DFT results

According to PET-OMAD-S (machine-learned potential), PdAlCl6 [P-1] has a lowest ω_opt(Γ) (< 0 if imaginary) of 83.25 cm-1.
According to MACE-MPA-0 (machine-learned potential), AgCsBr2Cl [I4/mmm] has a V/N of 33.8 Å3/atom.
According to DFT-LDA, B20 RuGe [P2_13] (-0.75% uniaxial strain parallel to [001]) has a V/N of 13.9 Å3/atom.
According to SevenNet-l3i5 (machine-learned potential), SnCr5 [Cmmm] has a lowest ω_opt(Γ) (< 0 if imaginary) of 93.62 cm-1.